First-principles data

At the DFT-r2SCAN level, Li6NBr3 in Fm-3m shows a mean Bader effective charge Q_B of Li of 0.89 e, a mean Bader effective charge Q_B of N of -2.49 e and a mean Bader effective charge Q_B of Br of -0.95 e.
According to DFT-r2SCAN, MgPtAl5 in P4/mmm has a mean Bader effective charge Q_B of Mg of 1.57 e, a mean Bader effective charge Q_B of Pt of -4.51 e and a mean Bader effective charge Q_B of Al of 0.59 e.